Computed values

TASK on r²SCAN+rVV10 geometries gives a short-circuited W(110)/ZrO2(001)/W(110) capacitor with a polar Pca2_1 film (8 cation planes thick, bcc W strained to fit the film, abrupt single-domain model, polarization counted from cubic fluorite, with 1 O removed for each outermost cation at its top interface, at the top electrode) (remark: the same calculation in r2SCAN+rVV10 missed its lab check; includes any change in the interface's bonding) a ΔφBn on switching P from pointing toward the electrode to pointing away from it of 0.97 eV. LDA on r²SCAN+rVV10 geometries predicts that the TiN/o-Hf0.5Zr0.5O2/TiN stack in short circuit ((001)-oriented Pca2_1 film, Ti-terminated (111) electrodes) (8 cation planes thick, ordered alloy, rock-salt TiN strained to fit the film, abrupt single-domain model, polarization counted from cubic fluorite, with W in place of all the outermost cations and 1 O added for each outermost cation at its top interface, at the top electrode) (remark: the same calculation in r2SCAN+rVV10 missed its lab check; sensitive to spin; includes any change in the interface's bonding) has a ΔφBn on switching P from pointing toward the electrode to pointing away from it of -0.09 eV. PBEsol on r²SCAN+rVV10 geometries gives a short-circuited W(110)/Hf0.5Zr0.5O2(001)/W(110) capacitor with a polar Pca2_1 film (8 cation planes thick, ordered alloy, bcc W strained to fit the film, abrupt single-domain model, polarization counted from cubic fluorite, with 1/2 N added for each outermost cation at its top interface, at the top electrode) (remark: the same calculation in r2SCAN+rVV10 missed its lab check; includes any change in the interface's bonding) a ΔφBn on switching P from pointing toward the electrode to pointing away from it of -0.22 eV. PBEsol with a finer k-mesh on r²SCAN+rVV10 geometries gives a shorted capacitor of polar (Pca21) Hf0.5Zr0.5O2 (001) between O-ended RuO2(100) electrodes (8 cation planes thick, ordered alloy, rutile RuO2 strained to fit the film, abrupt single-domain model, polarization counted from cubic fluorite, with 1/2 N added for each outermost cation at its top interface, at the bottom electrode) (remark: the same calculation in r2SCAN+rVV10 missed its lab check; sensitive to spin; includes any change in the interface's bonding) a ΔφBn on switching P from pointing toward the electrode to pointing away from it of 1.48 eV. RPBE on r²SCAN+rVV10 geometries predicts that a short-circuited TiN(111)/Al0.67Sc0.33N(0001)/TiN(111) capacitor with a wurtzite film and Ti-terminated electrodes (8 cation planes thick, ordered alloy with zigzag chains of the rarer cation, rock-salt TiN strained to fit the film, single domain, with In in place of all the outermost cations at its top interface, at the bottom electrode) (remark: the same calculation in r2SCAN+rVV10 missed its lab check; the electrode is strained by up to 5.6%; an interface reacted; includes any change in the interface's bonding) has a ΔφBn on switching P from pointing toward the electrode to pointing away from it of -1.07 eV. PBEsol on r²SCAN+rVV10 geometries predicts that a short-circuited Ru(0001)/Hf0.5Zr0.5O2(111)/Ru(0001) capacitor with a polar Pca2_1 film (6 cation planes thick, ordered alloy, hcp Ru strained to fit the film, abrupt single-domain model, polarization counted from cubic fluorite, with Sn in place of all the outermost cations at its top interface, at the bottom electrode) (remark: the same calculation in r2SCAN+rVV10 missed its lab check; includes any change in the interface's bonding) has a ΔφBn on switching P from pointing toward the electrode to pointing away from it of -0.24 eV. PBEsol on r²SCAN+rVV10 geometries predicts that a polar orthorhombic HfO2(001) thin film (space group Pca2_1) with silicon-terminated MoSi2(001) top and bottom electrodes shorted together (8 cation planes thick, tetragonal MoSi2 strained to fit the film, abrupt single-domain model, polarization counted from cubic fluorite) (remark: the same calculation in r2SCAN+rVV10 missed its lab check; includes any change in the interface's bonding) has a ΔφBn on switching P from pointing toward the electrode to pointing away from it of -0.91 eV. PBEsol on r²SCAN+rVV10 geometries gives a w-Al0.67Sc0.33N(0001) capacitor (W(110) electrodes, shorted, V = 0) (8 cation planes thick, ordered alloy with zigzag chains of the rarer cation, bcc W strained to fit the film, abrupt single-domain model, with 1/3 N added for each outermost cation at its top interface, at the bottom electrode) (remark: the same calculation in r2SCAN+rVV10 missed its lab check; includes any change in the interface's bonding) a ΔφBn on switching P from pointing toward the electrode to pointing away from it of -0.48 eV. spin-polarized r²SCAN+rVV10 on geometries relaxed without spin gives a short-circuited TiN(111)/AlN(0001)/TiN(111) capacitor with a wurtzite film and Ti-terminated electrodes (8 cation planes thick, rock-salt TiN strained to fit the film, abrupt single-domain model, with 1/3 N removed for each outermost cation at its top interface, at the top electrode) (remark: the same calculation in r2SCAN+rVV10 missed its lab check; sensitive to spin; includes any change in the interface's bonding) a ΔφBn on switching P from pointing toward the electrode to pointing away from it of -0.70 eV. LDA on r²SCAN+rVV10 geometries gives a shorted capacitor of polar (Pca21) HfO2 (001) between Si-ended NiSi2(001) electrodes (8 cation planes thick, fluorite-type NiSi2 strained to fit the film, abrupt single-domain model, polarization counted from cubic fluorite) (remark: the same calculation in r2SCAN+rVV10 missed its lab check; the electrode is strained by up to 6.7%; an electrode reconstructed; includes any change in the interface's bonding) a ΔφBn on switching P from pointing toward the electrode to pointing away from it of 0.06 eV. LDA on r²SCAN+rVV10 geometries gives the MoN/o-ZrO2/MoN stack in short circuit ((001)-oriented Pca2_1 film, N-terminated (0001) electrodes) (single-domain slab with 8 cation planes, MoN in the NiAs structure strained to fit it, atomically abrupt interfaces, polarization measured from the cubic fluorite structure) (remark: the same calculation in r2SCAN+rVV10 missed its lab check; the electrode is strained by up to 7.6%; an electrode reconstructed; includes any change in the interface's bonding) a ΔφBn on switching P from pointing toward the electrode to pointing away from it of -1.65 eV. PBEsol on r²SCAN+rVV10 geometries gives a shorted capacitor of wurtzite Al0.67Sc0.33N (0001) between Ni(111) electrodes (8 cation planes thick, ordered alloy with zigzag chains of the rarer cation, fcc Ni strained to fit the film, abrupt single-domain model) (remark: the same calculation in r2SCAN+rVV10 missed its lab check; includes any change in the interface's bonding) a ΔφBn on switching P from pointing toward the electrode to pointing away from it of -0.10 eV.